Computed values

hexagonal Gd2O3 (P-3m1) by B3LYP → computed largest gap near EF 5.705 eV, computed HOMO-LUMO energy gap ΔEHL 5.705 eV, largest atomic spin magnetic moment 6.838 Bohr magnetons [experiment: Gd2O3 (bixbyite, Ia-3): band gap = 5.3 eV]
Mg3Cd3Zn2S8 (P-4) by DFT-HSE06 → computed largest gap near EF 3.208 eV, computed HOMO-LUMO energy gap ΔEHL 3.208 eV